{"compound": "SrCuSi", "space_group": "No. 194", "system": "slab: large", "method": "DFT-r2SCAN", "remark": "+0.49 eV on another face", "NH adsorption energy minus N₂ adsorption energy with the r2SCAN meta-GGA functional [eV]": -0.25}